Calculated properties

At the PBEsol+DMFT level, Ti2Al3Pt3 (space group R-3m, no. 166) ((1,1) superlattice) shows a largest screened d-shell local moment in the paramagnetic phase of 0.163 μB, a largest instantaneous d-shell magnetic moment of 1.624 μB and a m*/m_band of 1.116.
According to PBEsol+DMFT, Sc2Mn2CoAl (space group C2/m) has a largest screened d-shell local moment in the paramagnetic phase of 1.104 μB, a largest instantaneous d-shell magnetic moment of 2.292 μB and a m*/m_band of 2.017.
According to PBEsol+DMFT, Fe2Pt2NiAuCu2 (space group P-4m2) (1 + 1 superlattice) has a largest screened d-shell local moment in the paramagnetic phase of 2.756 μB and a largest instantaneous d-shell magnetic moment of 2.904 μB.
According to PBEsol+DMFT, LaScW2Fe2 (space group Pmna, no. 53) ((2,2) superlattice) has a largest screened d-shell local moment in the paramagnetic phase of 0.545 μB, a largest instantaneous d-shell magnetic moment of 1.898 μB and a m*/m_band of 1.479.
According to PBEsol+DMFT, IrCo2Ni2 (space group P4/n) (2 + 2 superlattice) has a largest screened d-shell local moment in the paramagnetic phase of 0.610 μB, a largest instantaneous d-shell magnetic moment of 1.585 μB and a m*/m_band of 1.774.
At the PBEsol+DMFT level, LaCoGeP (space group P4/nmm, no. 129) shows a largest screened d-shell local moment in the paramagnetic phase of 0.226 μB, a largest instantaneous d-shell magnetic moment of 1.426 μB and a m*/m_band of 1.289.
According to PBEsol+DMFT, Mn2B (space group I4/mcm, no. 140) has a largest screened d-shell local moment in the paramagnetic phase of 0.363 μB, a largest instantaneous d-shell magnetic moment of 1.973 μB and a m*/m_band of 1.465.
According to PBEsol+DMFT, Ir2Co2SiGe (space group P4mm, no. 99) ((1,1) superlattice) has a largest screened d-shell local moment in the paramagnetic phase of 0.407 μB, a largest instantaneous d-shell magnetic moment of 1.451 μB and a m*/m_band of 1.423.
According to PBEsol+DMFT, TaNi2 (space group I4/mmm) has a largest screened d-shell local moment in the paramagnetic phase of 0.033 μB, a largest instantaneous d-shell magnetic moment of 1.041 μB and a m*/m_band of 1.158.
At the PBEsol+DMFT level, BaSrRuNbO6 (space group F-43m) (1 + 1 superlattice) shows a largest screened d-shell local moment in the paramagnetic phase of 0.820 μB, a largest instantaneous d-shell magnetic moment of 1.405 μB and a m*/m_band of 3.003.
At the PBEsol+DMFT level, MoWCoNi (space group P4/nmm, no. 129) ((1,1) superlattice) shows a largest screened d-shell local moment in the paramagnetic phase of 0.405 μB, a largest instantaneous d-shell magnetic moment of 1.754 μB and a m*/m_band of 1.514.
At the PBEsol+DMFT level, HfTiInGa (space group P4mm, no. 99) shows a largest screened d-shell local moment in the paramagnetic phase of 0.310 μB, a largest instantaneous d-shell magnetic moment of 1.659 μB and a m*/m_band of 1.205.
According to PBEsol+DMFT, Mn2Co2SiGe (space group P-3m1, no. 164) ((2,2) superlattice) has a largest screened d-shell local moment in the paramagnetic phase of 2.607 μB and a largest instantaneous d-shell magnetic moment of 2.993 μB.
At the PBEsol+DMFT level, Li2MnBr2Cl2 (space group Cmmm, no. 65) ((1,1) superlattice) shows a largest screened d-shell local moment in the paramagnetic phase of 4.860 μB and a largest instantaneous d-shell magnetic moment of 4.874 μB.
At the PBEsol+DMFT level, SrCaNb2O6 (space group P4/mmm) (2 + 2 superlattice) shows a largest screened d-shell local moment in the paramagnetic phase of 0.188 μB, a largest instantaneous d-shell magnetic moment of 1.500 μB and a m*/m_band of 1.213.
At the PBEsol+DMFT level, Zr2V3W (space group R-3m, no. 166) shows a largest screened d-shell local moment in the paramagnetic phase of 0.329 μB, a largest instantaneous d-shell magnetic moment of 1.925 μB and a m*/m_band of 1.223.
At the PBEsol+DMFT level, PrFeGe2 (space group Cmcm, no. 63) shows a largest screened d-shell local moment in the paramagnetic phase of 0.434 μB, a largest instantaneous d-shell magnetic moment of 1.782 μB and a m*/m_band of 1.399.
At the PBEsol+DMFT level, ZrTiSe2H2Br2 (space group R3m, no. 160) ((1,1) superlattice) shows a largest screened d-shell local moment in the paramagnetic phase of 0.039 μB and a largest instantaneous d-shell magnetic moment of 1.511 μB.
At the PBEsol+DMFT level, Ta4VW (space group Pmmm) (1 + 1 superlattice) shows a largest screened d-shell local moment in the paramagnetic phase of 0.551 μB, a largest instantaneous d-shell magnetic moment of 1.931 μB and a m*/m_band of 1.164.
According to PBEsol+DMFT, Y2PdAg (space group Fm-3m, no. 225) has a largest screened d-shell local moment in the paramagnetic phase of 0.017 μB, a largest instantaneous d-shell magnetic moment of 0.744 μB and a m*/m_band of 1.004.
At the PBEsol+DMFT level, MgNbCo2 (space group Fm-3m, no. 225) shows a largest screened d-shell local moment in the paramagnetic phase of 0.391 μB, a largest instantaneous d-shell magnetic moment of 1.754 μB and a m*/m_band of 1.700.
According to PBEsol+DMFT, Co4PtNi (space group P6/mmm, no. 191) has a largest screened d-shell local moment in the paramagnetic phase of 1.060 μB, a largest instantaneous d-shell magnetic moment of 1.700 μB and a m*/m_band of 2.618.
At the PBEsol+DMFT level, MnCoSi (space group Pnma, no. 62) shows a largest screened d-shell local moment in the paramagnetic phase of 2.524 μB and a largest instantaneous d-shell magnetic moment of 2.947 μB.
According to PBEsol+DMFT, IrNi3 (space group Imm2) has a largest screened d-shell local moment in the paramagnetic phase of 0.270 μB, a largest instantaneous d-shell magnetic moment of 1.060 μB and a m*/m_band of 1.702.